{"compound": "diamond cubic silicon", "system": "Ti_i, charge +2, spin 1, about C3v symmetry, nucleus: Si with 4 Si at 2.34 to 2.42 Å and 1 Ti at 2.51 Å, 2.51 Å from the atom with the most spin", "method": "PBEsol on HSE06 geometries", "∫(ρ↑ − ρ↓) dV over the atom's Voronoi cell [electrons]": 0.058}
{"compound": "isolated slab with 6 metal-atom layers built from bulk P42/nmc HfO2 in the (110) orientation", "system": "planes indexed in a 3.6 × 3.6 × 5.2 Å lattice, (2×1) surface mesh, bare surfaces, constrained to retain its symmetry", "method": "r2SCAN+rVV10", "remark": "not checked against measurements; keeps its phase only while its symmetry is held", "γ_surf (mean of both faces) [J/m2]": 2.29, "relative energy with the bulk monoclinic (P21/c) phase set to zero [meV per cation]": 746.0, "energy relative to the most stable structure found for this film [meV per cation]": 211, "magnitude of the vacuum potential step across the slab [eV]": 0.00}
{"compound": "Mg-substituted polar orthorhombic HfO2 with Mg on 3.12% of cation sites and 1.56% of the O sites vacant to compensate it", "system": "ε_biax = -1%, (111) film, one Hf31MgO63 SQS, monodomain, axes: 1 long, 3 along P (P = 0 in fluorite)", "method": "r2SCAN+rVV10", "remark": "not checked against measurements", "stiffness matrix element C44 [GPa]": 94, "stiffness matrix element C55 [GPa]": 95, "stiffness matrix element C66 [GPa]": 135}
{"compound": "zinc blende InAs", "system": "Er at the In position, uncharged", "method": "DFT (r2SCAN)", "remark": "the host's gap nearly or wholly closes in this functional", "isotropic on-site force constant of Er [eV/Å²]": 9.4}
{"compound": "interstitial O in non-crystalline In-Ga oxide of metal ratio In:Ga = 1:2", "system": "charge -1, with O bonded to Ga at 1.98 Å, Ga at 1.98 Å", "method": "DFT (r2SCAN)", "remark": "a learned potential made the glass", "q_Bader of that O [e]": -0.85}
{"compound": "bare (111) face of copper", "system": "reaction Ru(tmm)(CO)3 → Ru(tmm)(CO)2* + CO* (Ru(tmm)(CO)3 = tricarbonyl(trimethylenemethane)ruthenium) at a full inhibitor layer of iodoethane (bound by EtI → C2H5* + I*; 2.7 per nm²), less one molecule per cell,, A = 1.48 nm² per cell", "method": "rev-vdW-DF2//r2SCAN+rVV10", "remark": "not checked against measurements; the inhibitors move aside, over an unknown barrier", "ETS relative to the separated reactants [eV]": -0.07, "Ea from the adsorbed state [eV]": 0.55, "ΔETS, inhibited minus uninhibited surface, each at its best site [eV]": 0.00, "ΔEr for forming the adsorbed products from the non-interacting reactants [eV]": -0.60}
{"compound": "monolayer GeSe in the SnS structure", "system": "at -2% strain along the armchair axis with the other axis held, uniform polarization reversal at fixed lattice, at the transition state", "method": "r2SCAN+rVV10", "remark": "not checked against measurements", "closest Ge–Se contact around 5-coordinate Ge [Å]": 2.48, "max. Ge-Se distance (Ge CN = 5) [Å]": 3.31}
{"compound": "In-doped SiGe (F-43m, 7.3×10²⁰ cm⁻³, 3.12% of Si sites substituted)", "system": "ordered alloy, periodically repeated neutral dopants, lattice constants fixed at the undoped r2SCAN values, no SOC", "method": "TASK on r2SCAN geometries", "remark": "not checked against measurements", "distance of EF below the VB edge (undoped host, equal number of holes, jellium countercharge) [eV]": 0.329}
{"compound": "V_O + S near the interface of a-Al2O3 on a-InGaZnO4", "system": "depth in a-Al2O3 = 0.4 Å, relative to interface 2", "method": "HISS", "remark": "one site in one model; includes a wider rearrangement of the stack; an unsure charge correction; a lower structure may be missing; not checked against measurements", "Eb(S) at constant q = +2 (vs. free S atom, Eb > 0 means bound) [eV]": 2.78, "binding energy Eb referenced to an isolated S atom, positive for a bound state, for the Fermi level at the conduction band minimum of amorphous InGaZnO4 [eV]": 3.54}
{"compound": "gas-phase dissociative electron attachment e⁻ + SiMe2Et → SiMeEt + CH3⁻", "method": "B2GP-PLYP-D3(BJ)//ωB97X-D3(BJ)", "remark": "not checked against measurements", "0 K thermochemical limit for the reaction [eV]": 2.72}
{"compound": "a-In-Ga-Zn-O (In:Ga:Zn = 1:2:1) containing an O_i defect", "system": "site where the defect of charge 0 relaxes into a peroxide species, one O with Ga and Zn neighbors at 1.97 and 2.06 Å, its partner with In neighbors at 2.15 and 2.16 Å", "method": "DFT (r2SCAN)", "remark": "a learned potential made the glass; not checked against measurements, and a related check on crystals missed; the RPA puts such levels lower in energy; one site in one model", "(0/2−) CTL below the CBM [eV]": 0.65}
{"compound": "the gas-phase dissociation MnH(CO)5⁺ → MnH(CO)4 + CO⁺", "method": "ωB97M-V//ωB97X-D3(BJ)", "remark": "not checked against measurements; far from the other functionals; the double hybrid and the other functionals disagree", "energy of dissociation at 0 K [eV]": 7.77}
{"compound": "wurtzite AlN doped with 25% Sc on the cation sites, with the dopants aligned in continuous columns along the c axis", "system": "Al36Sc12N48 cell at its equilibrium lattice parameters", "method": "r2SCAN+rVV10", "√(C33^D/ρ) [km/s]": 9.56}
{"compound": "aqueous cleavage of the Si-O bond of Si(OH)2(O⁻)-OSiH3 (a cluster model of SiO2 in an alkali) by HF", "system": "associative attack at 1 molar etchant, with 3 more water molecules included explicitly", "method": "ωB97M-V/SMD//B3LYP-D4", "remark": "this method missed its lab check; the change with temperature is unreliable", "largest free energy barrier at 80 °C measured from the reactants or any preceding minimum [kJ/mol]": 44.0, "log10 of the reaction rate per bond in 1/s from the Eyring equation at 80 °C with 1 M etchant": 6.4}
{"compound": "ZrO2:In,Nb (12.5 and 12.5 cat%, respectively) in the monoclinic P21/c phase", "system": "zero external stress, random alloy modelled by one Zr24In4Nb4O64 SQS", "method": "hybrid DFT (HSE06)", "remark": "not checked against measurements", "calculated band-gap energy (counting any defect levels) [eV]": 4.52}
{"compound": "AlCl2 on Ir(111)", "method": "r2SCAN+rVV10//rev-vdW-DF2", "remark": "the same calculation in rev-vdW-DF2 missed its lab check", "formation energy w.r.t. Al(s) + HCl(g) + H2(g) [eV]": -4.54}
{"compound": "reaction of the HF2⁻ ion with Ge(SiH3)2F-H (a cluster model of SiGe) in water that breaks the Ge-H bond", "system": "adduct-free direct pathway, 1 M etchant, 3 added explicit waters", "method": "ωB97M-V/C-PCM//B3LYP-D4", "remark": "this method missed its lab check; ωB97M-V's barriers for Ge and SiGe are far above those from measured etch rates", "largest free energy barrier at 25 °C measured from the reactants or any preceding minimum [kJ/mol]": 123.1, "log10 of the reaction rate per bond in 1/s from the Eyring equation at 25 °C with 1 M etchant": -8.8}
{"compound": "gaseous BF(NH2)2", "system": "name: diaminofluoroborane", "method": "CCSD(T)//ωB97X-D3(BJ)", "remark": "not checked against measurements", "IE_ad [eV]": 9.74}
{"compound": "one H sitting in an O vacancy of amorphous Ga-Zn oxide having Ga:Zn = 1:1", "system": "q = -1, H–Zn = 1.62 and 1.73 Å, nearest O at 2.57 Å from H", "method": "DFT (r2SCAN)", "remark": "a learned potential made the glass; this method's wavenumbers just missed their lab check", "frequency of the highest harmonic H mode [cm^-1]": 1778, "Bader charge on H [e]": -0.44}
{"compound": "amorphous In2O3", "system": "O atom (bonded to 4 In; 2.88 Å from the defect) at interstitial H (charge +1; as a hydroxyl; nearest metals In at 2.6 Å, In at 2.6 Å, In at 2.7 Å, In at 3.1 Å and In at 3.3 Å)", "method": "HSE06 on r2SCAN geometries", "remark": "such values missed their lab check; a learned potential made the glass", "¹⁷O quadrupole coupling constant (C_Q) [MHz]": -1.36}
{"compound": "β-ZrF4(100)", "system": "ligand transfer F* + AlCl(CH3)2 → CH3* + AlFCl(CH3), which hands CH3 to a top Zr atom (originally bonded to 6 F; already with 2 CH3 in place of as many F), 1.54 nm² cell", "method": "HSE06-D3(BJ)//r2SCAN+rVV10", "remark": "r2SCAN+rVV10 missed its lab check on barriers; a higher saddle may lie on the way; a lower path may exist; the barrier may be largely the molecule's release from another site; the saddle may be that of another motion; this method's largest rise lies between other states", "intrinsic activation energy (relative to the adsorbed reactant) [eV]": 2.05, "transition state energy with respect to the separated reactants [eV]": 0.56, "reverse barrier from an intermediate [eV]": 1.13}
{"compound": "polar dissociation of an isolated CI4 molecule to CI3⁺ and I⁻ by electron impact", "method": "B2GP-PLYP-D3(BJ)//ωB97X-D3(BJ)", "remark": "not checked against measurements", "0 K thermochemical limit for the reaction [eV]": 6.10}
{"compound": "monoclinic HfO2(010) between Pt(111) electrodes", "system": "Hf atom (bonded to 7 O at 2.06 to 2.29 Å; 5.1 Å into the monoclinic HfO2(010) from the electrode's outer plane) in a stack", "method": "r2SCAN ΔSCF", "remark": "atoms' shifts narrowly missed their lab check; one small model of the interface; the oxide's binding energies are probably too high", "ΔEB(Hf 4f) relative to HfF4 vapor (solid referred to the Fermi level, vapor to the vacuum level) [eV]": -8.59}
{"compound": "gas-phase reaction HfBr(NMe2)3 → HfBr(NMe2)2 + NMe2", "method": "a collision-limit estimate on r2SCAN-D4//PBE0-D3(BJ)", "remark": "not checked against measurements", "upper-bound log10 k(p→∞) at 200 °C, with k in s⁻¹": -21.1, "upper-bound log10 k(p→∞) at 300 °C, with k in s⁻¹": -13.9, "upper-bound log10 k(p→∞) at 400 °C, with k in s⁻¹": -8.8}